DFT results

## RhPTe (P2<sub>1</sub>3)
LDA results
formation energy: -0.59 eV per atom

## CsRbSn<sub>2</sub>Br<sub>6</sub> (R32)
WC results
remark: doubtful: it includes the strain energy of another functional's geometry
formation energy: -1.32 eV per atom

## Mg<sub>4</sub>PAsI<sub>2</sub> (P2/m)
HSE06 results
formation energy: -0.87 eV per atom

## Ta<sub>2</sub>Nb<sub>3</sub>N<sub>5</sub> (P-6m2)
HSE06 results
remark: doubtful: it includes the strain energy of another functional's geometry
formation energy: -1.29 eV per atom

## LaOH (R-3m)
MACE-MPA-0 (machine-learned potential) results
formation energy: -2.36 eV per atom

## barium aluminum niobate (Ba<sub>2</sub>AlNbO<sub>6</sub>) (P4/mmm)
r2SCAN results
formation energy: -3.17 eV per atom

## Au2ZnSiO4 (I-4)
r2SCAN results
formation energy: -1.24 eV per atom

## B3N2As (R32)
rev-vdW-DF2 results
formation energy: -0.54 eV per atom

## Cd<sub>5</sub>SnS<sub>5</sub>Te (P3m1)
PBEsol results
formation energy: -0.43 eV per atom

## La<sub>3</sub>LuAg<sub>4</sub>O<sub>4</sub> (I4mm)
rev-vdW-DF2 results
remark: doubtful: it includes the strain energy of another functional's geometry
formation energy: -2.10 eV per atom

## ZrTa<sub>3</sub>B<sub>4</sub> (Pmm2)
PET-OMat-S (machine-learned potential) results
formation energy: -0.77 eV per atom

## sodium tetraiodoindate (NaInI<sub>4</sub>) (I-4)
HSE06 results
formation energy: -0.97 eV per atom

## RbNa<sub>2</sub>As (Fm-3m)
RPA@r²SCAN results
remark: doubtful: it includes the strain energy of another functional's geometry
formation energy: -0.49 eV per atom

## RbBaSrO6Br (R3m)
rMS-RPBEl results
remark: doubtful: it includes the strain energy of another functional's geometry
formation energy: -1.08 eV per atom

## LiTaOsPb (F-43m)
LDA results
formation energy: 0.00 eV per atom

## YAgS<sub>2</sub> (P2/m)
PET-OMat-S+D3(BJ) (machine-learned potential) results
formation energy: -1.44 eV per atom